First-principles data

Formula  Symmetry  Theory  Result
TiMnRu2  #123  r2SCAN meta-GGA  principal EFG component Vzz at the Ti site -0.28 ×10²¹ V/m²; quadrupole asymmetry parameter for titanium 0.00; absolute value of the nuclear quadrupole coupling constant of titanium 1.65 MHz; highest nuclear quadrupole resonance frequency of titanium 0.354 MHz; principal EFG component Vzz at the Mn site 0.14 ×10²¹ V/m²; quadrupole asymmetry parameter for manganese 0.00
La2FePdO6  #12  r²SCAN+U  principal EFG component Vzz at the La site -12.7 ×10²¹ V/m²; quadrupole asymmetry parameter for lanthanum 0.82; absolute value of the nuclear quadrupole coupling constant of lanthanum 63.0 MHz; highest nuclear quadrupole resonance frequency of lanthanum 12.5 MHz; principal EFG component Vzz at the Fe site -3.62 ×10²¹ V/m²; quadrupole asymmetry parameter for iron 0.43
SrCaZn2  Amm2  r2SCAN meta-GGA  principal EFG component Vzz at the Sr site 1.30 ×10²¹ V/m²; quadrupole asymmetry parameter for strontium 0.67; absolute value of the nuclear quadrupole coupling constant of strontium 9.59 MHz; highest nuclear quadrupole resonance frequency of strontium 1.54 MHz; principal EFG component Vzz at the Ca site 1.00 ×10²¹ V/m²; quadrupole asymmetry parameter for calcium 0.56
Y2NiZn5  #63  r2SCAN meta-GGA  principal EFG component Vzz at the Ni site 4.47 ×10²¹ V/m²; quadrupole asymmetry parameter for nickel 0.27; absolute value of the nuclear quadrupole coupling constant of nickel 17.5 MHz; highest nuclear quadrupole resonance frequency of nickel 8.87 MHz
Ag3SeF8  #21  r2SCAN meta-GGA  principal EFG component Vzz at the Se site 3.40 ×10²¹ V/m²; quadrupole asymmetry parameter for selenium 0.06
RaPb2(CO3)2F2  #166  r²SCAN+rVV10  principal EFG component Vzz at the O site 10.8 ×10²¹ V/m²; quadrupole asymmetry parameter for oxygen 0.71; absolute value of the nuclear quadrupole coupling constant of oxygen 6.69 MHz; highest nuclear quadrupole resonance frequency of oxygen 1.86 MHz; principal EFG component Vzz at the F site 5.56 ×10²¹ V/m²; quadrupole asymmetry parameter for fluorine 0.00
MnFeF5·2H2O  #74  r²SCAN+U  principal EFG component Vzz at the O site -16.0 ×10²¹ V/m²; quadrupole asymmetry parameter for oxygen 0.61; absolute value of the nuclear quadrupole coupling constant of oxygen 9.90 MHz; highest nuclear quadrupole resonance frequency of oxygen 2.79 MHz; principal EFG component Vzz at the H site 3.79 ×10²¹ V/m²; quadrupole asymmetry parameter for hydrogen 0.14
RbCmCl4  P-1  r²SCAN+rVV10  principal EFG component Vzz at the Rb site -2.49 ×10²¹ V/m²; quadrupole asymmetry parameter for rubidium 0.66; absolute value of the nuclear quadrupole coupling constant of rubidium 8.03 MHz; highest nuclear quadrupole resonance frequency of rubidium 4.30 MHz